Task: estimate the DFT (r2SCAN) result for cesium gallium oxide (Cs3GaO3) [#12].
Answer: magnetic moment per atom 0.00 μB per atom

Q: What does DFT (r2SCAN) give for VLiP2Se6 [#5] (remark: the magnetic order is undecided)?
A: The magnetic moment per atom is 0.20 μB per atom.

Q: What does DFT (r2SCAN) give for manganese indium silicide (Mn5In2Si) [#139] (remark: the magnetic order is undecided)?
A: The magnetic moment per atom is 0.38 μB per atom.

Q: What does r²SCAN+rVV10 give for thallium titanium sulfide (Tl2TiS3) [#15]?
A: The magnetic moment per atom is 0.00 μB per atom.

Task: estimate the DFT (r2SCAN) result for copper cadmium phosphide (Cu4CdP10) [#160].
Answer: magnetic moment per atom 0.00 μB per atom

Task: estimate the hybrid DFT (HSE06) result for KYSiS4 [P21].
Answer: magnetic moment per atom 0.00 μB per atom

Task: estimate the DFT (r2SCAN) result for thallium neodymium telluride (TlNd3Te2) [#62] (remark: 4f moments left out).
Answer: magnetic moment per atom 0.00 μB per atom

Task: estimate the DFT (r2SCAN) result for Pd2In2Ga [P-3m1].
Answer: magnetic moment per atom 0.00 μB per atom

Q: What does DFT (r2SCAN) give for molybdenum chromium boride (MoCrB2) [#109]?
A: The magnetic moment per atom is 0.00 μB per atom.

Q: What does r²SCANh give for CdAg4Ge2S7 [#9]?
A: The magnetic moment per atom is 0.00 μB per atom.

Task: estimate the DFT (r2SCAN) result for Zr16Bi15SbO56 [#166].
Answer: magnetic moment per atom 0.00 μB per atom

Task: estimate the r²SCAN+U+rVV10 result for orthorhombic CaVO3 [Pnma].
Answer: magnetic moment per atom 0.00 μB per atom

Task: estimate the optB86b-vdW result for MgGeP2 [#122].
Answer: magnetic moment per atom 0.00 μB per atom

Task: estimate the DFT (r2SCAN) result for intermetallic Mn3FeGa4 [#123] (remark: the magnetic order is undecided).
Answer: magnetic moment per atom 0.10 μB per atom

Task: estimate the DFT (r2SCAN) result for lutetium zirconium nitride (LuZr2N3) [#71].
Answer: magnetic moment per atom 0.00 μB per atom

Q: What does DFT (r2SCAN) give for WMgYNaO6 [#7]?
A: The magnetic moment per atom is 0.00 μB per atom.